First-principles data

ωB97X-D3(BJ) predicts that gaseous WPhCl5⁺ (doublet, cation of: pentachloro(phenyl)tungsten) has a lowest Hirshfeld spin population on one Cl atom of 0.01 and a highest Hirshfeld spin population on one Cl atom of 0.23.
ωB97X-D3(BJ) predicts that gaseous SiFCl3⁺ (doublet, cation of: trichlorofluorosilane) has a lowest Hirshfeld spin population on one Cl atom of 0.00 and a highest Hirshfeld spin population on one Cl atom of 0.50.
ωB97X-D3(BJ) predicts that gaseous CHCl3⁻ (doublet, in loosely held pieces, anion of: trichloromethane) has a lowest Hirshfeld spin population on one Cl atom of 0.00 and a highest Hirshfeld spin population on one Cl atom of 0.15.
ωB97X-D3(BJ) gives gaseous CF2ClCF2Cl⁻ (doublet, much stretched, anion of: 1,2-dichlorotetrafluoroethane) a lowest Hirshfeld spin population on one Cl atom of 0.07, a highest Hirshfeld spin population on one Cl atom of 0.28, a lowest Hirshfeld spin population on one C atom of 0.06, a highest Hirshfeld spin population on one C atom of 0.48, a lowest Hirshfeld spin population on one F atom of 0.00 and a highest Hirshfeld spin population on one F atom of 0.05.